Simulation summary

vdW-DF-cx run on orthorhombic Lu1 O3 Sc1 (Pnma) finished: calculated E_g = 4.64 eV